First-principles data

## gaseous InMe3(PMe3), name: trimethyl(trimethylphosphine)indium
r2SCAN-D4//ωB97X-D3(BJ) results
remark: not checked against measurements; the ion is at best metastable; a dipole-bound anion wouldn't show in this basis
electron affinity (adiabatic, anion in loosely held pieces): -0.17 eV

## gaseous Hf(iPr)Cl2, name: dichloro(isopropyl)hafnium
ωB97M-V//ωB97X-D3(BJ) results
remark: not checked against measurements
EA_ad: 1.04 eV

## gaseous SiF3(OPh), name: trifluoro(phenoxy)silane
r2SCAN-D4//ωB97X-D3(BJ) results
remark: not checked against measurements; the ion is at best metastable
EA_ad: -0.10 eV
VDE (anion): 2.39 eV

## gaseous MoOCl2(OMe2), name: dichloro(dimethyl ether)oxomolybdenum
ωB97M-V//ωB97X-D3(BJ) results
remark: not checked against measurements
electron affinity (adiabatic, anion in loosely held pieces): 1.53 eV